When Sr4Hf3O10 [I4/mmm] is calculated with RPA on RPBE's orbitals, for r2SCAN's lowest face, the surface energy by the RPA is 0.98 J/m². We ran RPA on RPBE's orbitals, for r2SCAN's lowest face on cubic Al1 Cu1 Li1 Mg1 [F-43m] and found that its surface energy by the RPA is 1.06 J/m². When rhombohedral Al1 Ga2 Li2 Ni2 [R-3m] is calculated with RPA on RPBE's orbitals, for r2SCAN's lowest face, the surface energy by the RPA is 0.93 J/m². We ran RPA on RPBE's orbitals, for r2SCAN's lowest face on cubic Al1 Cu1 Li1 Sc1 [F-43m] and found that its surface energy by the RPA is 1.50 J/m². When rhombohedral C2 Ti1 W1 [R3m] is calculated with RPA on RPBE's orbitals, for r2SCAN's lowest face, the surface energy by the RPA is 3.35 J/m². We ran RPA on RPBE's orbitals, for r2SCAN's lowest face on trigonal Ag4 Al3 Cd1 [P3m1] and found that its surface energy by the RPA is 0.80 J/m². We ran RPA on RPBE's orbitals, for r2SCAN's lowest face on rhombohedral Al1 Ga1 Pt1 [R-3m] and found that its surface energy by the RPA is 1.19 J/m². When tetragonal Si1 Ti1 Zr1 [I4/mmm] is calculated with RPA on RPBE's orbitals, for PBEsol's lowest face, the surface energy by the RPA is 2.11 J/m².